First-principles data

At the MGGAC level, Sn4STe3 (space group R-3m) (remark: doubtful: so small a gap may close between the k-points) shows a theoretical VBM–CBM gap of 0.1 eV.

At the rev-vdW-DF2 level, tetragonal Ba2Sb (space group No. 139) shows a theoretical VBM–CBM gap of 0.0 eV.

According to rev-vdW-DF2, Hf2ZrNbN4 (space group P3m1) has a theoretical VBM–CBM gap of 0.0 eV.

At the PBEsol level, rhombohedral NiHfSi4 (space group No. 166) (at the lattice parameters of TiNiSi4) shows a theoretical VBM–CBM gap of 0.0 eV.